{"compound": "amorphous indium gallium zinc oxide with an atomic ratio of In:Ga:Zn = 5:1:6", "system": "In atom (bonded to 5 O at 2.12 to 2.34 Å), melt-quench model no. 6, without defects", "method": "r²SCAN", "remark": "such values missed their lab check, which had only other elements; a learned potential made the glass", "¹¹⁵In nuclear quadrupole coupling constant (C_Q) [MHz]": 246, "EFG asymmetry parameter η": 0.43}